DFT results

Task: estimate the ωB97X-D3(BJ) result for gaseous RhO⁺ (triplet, cation of: rhodium monoxide).
Answer: energy of zero-point vibrations 0.065 eV and harmonic vibrational frequency 1044 cm^-1

Task: estimate the ωB97X-D3(BJ) result for gaseous Fe(C2H4)(CO)4⁻ (doublet, in loosely held pieces, anion of: tetracarbonyl(ethylene)iron).
Answer: energy of zero-point vibrations 2.305 eV

Task: estimate the ωB97X-D3(BJ) result for gaseous V(NH2)4⁻ (triplet, anion of: tetraamidovanadium).
Answer: energy of zero-point vibrations 2.645 eV

Task: estimate the ωB97X-D3(BJ) result for gaseous Ga(NCO)2 (name: bis(isocyanato)gallium).
Answer: energy of zero-point vibrations 0.722 eV, lowest harmonic vibrational wavenumber 40 cm^-1 and highest harmonic frequency 2344 cm^-1

Q: What does ωB97X-D3(BJ) give for gaseous B(allyl)Me2⁺ (doublet, cation of: (allyl)dimethylborane)?
A: The energy of zero-point vibrations is 3.989 eV.

Q: What does ωB97X-D3(BJ) give for gaseous AgS⁺ (triplet, cation of: silver monosulfide)?
A: The energy of zero-point vibrations is 0.015 eV and the harmonic vibrational frequency is 244 cm^-1.

Q: What does ωB97X-D3(BJ) give for gaseous PCl3⁻ (doublet, anion of: phosphorus trichloride)?
A: The energy of zero-point vibrations is 0.082 eV.

Q: What does ωB97X-D3(BJ) give for gaseous GaH2(SiMe3) (name: dihydrido(trimethylsilyl)gallium)?
A: The energy of zero-point vibrations is 3.397 eV.

Task: estimate the ωB97X-D3(BJ) result for gaseous WOCl4(SMe2) (name: tetrachloro(dimethyl sulfide)oxotungsten).
Answer: energy of zero-point vibrations 2.387 eV

Q: What does ωB97X-D3(BJ) give for gaseous Si(NEt2)⁺ (singlet, cation of: (diethylamido)silicon)?
A: The energy of zero-point vibrations is 3.812 eV.

Q: What does ωB97X-D3(BJ) give for gaseous SiCl(OH)⁺ (doublet, cation of: chloro(hydroxo)silicon)?
A: The energy of zero-point vibrations is 0.422 eV.

Task: estimate the ωB97X-D3(BJ) result for gaseous MnMe(CO)3⁻ (doublet, anion of: tricarbonyl(methyl)manganese).
Answer: energy of zero-point vibrations 1.592 eV

Q: What does ωB97X-D3(BJ) give for gaseous OsO2F2 (name: difluorodioxoosmium)?
A: The energy of zero-point vibrations is 0.296 eV, the lowest harmonic vibrational wavenumber is 119 cm^-1 and the highest harmonic frequency is 1116 cm^-1.

Task: estimate the ωB97X-D3(BJ) result for gaseous Ge(CH2Ph)Cl3 (name: (benzyl)trichlorogermane).
Answer: energy of zero-point vibrations 3.394 eV

Q: What does ωB97X-D3(BJ) give for gaseous Ru(OH) (name: hydroxoruthenium)?
A: The energy of zero-point vibrations is 0.322 eV.

Q: What does ωB97X-D3(BJ) give for gaseous GeF2I2⁻ (doublet, anion of: difluorodiiodogermane)?
A: The energy of zero-point vibrations is 0.141 eV, the lowest harmonic vibrational wavenumber is 47 cm^-1 and the highest harmonic frequency is 636 cm^-1.

Q: What does ωB97X-D3(BJ) give for gaseous TiEtCl3⁺ (doublet, cation of: trichloro(ethyl)titanium)?
A: The energy of zero-point vibrations is 1.815 eV.

Task: estimate the ωB97X-D3(BJ) result for gaseous WO2Me2⁺ (doublet, cation of: dimethyldioxotungsten).
Answer: energy of zero-point vibrations 2.039 eV

Q: What does ωB97X-D3(BJ) give for gaseous GaMe2(dmp) (name: (3-dimethylaminopropyl)dimethylgallium)?
A: The energy of zero-point vibrations is 6.588 eV.

Q: What does ωB97X-D3(BJ) give for gaseous SiCl2(NMe2)2⁺ (doublet, cation of: dichlorobis(dimethylamino)silane)?
A: The energy of zero-point vibrations is 4.619 eV.

Task: estimate the ωB97X-D3(BJ) result for gaseous GaCl(NH2)2⁺ (doublet, cation of: diamidochlorogallium).
Answer: energy of zero-point vibrations 1.395 eV, lowest harmonic vibrational wavenumber 127 cm^-1 and highest harmonic frequency 3706 cm^-1

Q: What does ωB97X-D3(BJ) give for gaseous SbMe2⁺ (singlet, cation of: dimethylantimony)?
A: The energy of zero-point vibrations is 1.950 eV.

Task: estimate the ωB97X-D3(BJ) result for gaseous SiCl3(NHMe)⁺ (doublet, cation of: trichloro(methylamino)silane).
Answer: energy of zero-point vibrations 1.614 eV

Task: estimate the ωB97X-D3(BJ) result for gaseous Si(NMe2)2(NEtMe)⁻ (singlet, anion of: bis(dimethylamido)(ethylmethylamido)silicon).
Answer: energy of zero-point vibrations 7.478 eV

Task: estimate the ωB97X-D3(BJ) result for gaseous FeH2(CO)4⁺ (quartet, rearranged, cation of: tetracarbonyldihydridoiron) (remark: a ground state's spin is unsure).
Answer: energy of zero-point vibrations 1.412 eV

Q: What does ωB97X-D3(BJ) give for gaseous dioxane⁺ (doublet, cation of: 1,4-dioxane)?
A: The energy of zero-point vibrations is 3.332 eV.

Q: What does ωB97X-D3(BJ) give for gaseous SnFI2⁺ (singlet, cation of: fluorodiiodotin)?
A: The energy of zero-point vibrations is 0.093 eV.

Task: estimate the ωB97X-D3(BJ) result for gaseous ZnCp2⁻ (doublet, rearranged, anion of: bis(cyclopentadienyl)zinc).
Answer: energy of zero-point vibrations 4.471 eV

Task: estimate the ωB97X-D3(BJ) result for gaseous Si(iPr)F3⁺ (doublet, cation of: trifluoro(isopropyl)silane).
Answer: energy of zero-point vibrations 2.738 eV

Q: What does ωB97X-D3(BJ) give for gaseous HfCl4(NH3) (name: amminetetrachlorohafnium)?
A: The energy of zero-point vibrations is 1.197 eV.

Task: estimate the ωB97X-D3(BJ) result for gaseous MgCp(NCO) (name: (cyclopentadienyl)(isocyanato)magnesium).
Answer: energy of zero-point vibrations 2.672 eV

Q: What does ωB97X-D3(BJ) give for gaseous Sn(SiH3)4⁻ (doublet, anion of: tetrakis(silyl)tin)?
A: The energy of zero-point vibrations is 2.604 eV.